amorphous SiO<sub>2</sub> with 4.1 OH per 100 Å² of surface, dimethylbis(methylcyclopentadienyl)hafnium adsorbed on a full inhibitor layer of bis(dimethylamino)dimethylsilane (bound by SiMe2(NMe2)2 + H* → SiC4H12N* + C2H7N; 2.1 per nm²), lateral cell area: 1.45 nm²
functional: transition-state theory on HSE06-D3(BJ)//r2SCAN+rVV10
remark: not checked against measurements; one patch of a glass that a learned potential made; the slab has a lower form; with estimated vibrations
Arrhenius activation energy of molecular desorption at 250 °C: 0.85 eV
log10 of the molecular desorption rate constant in s⁻¹ at 150 °C: 8.2
log10 of the molecular desorption rate constant in s⁻¹ at 250 °C: 10.2
log10 of the molecular desorption rate constant in s⁻¹ at 350 °C: 11.5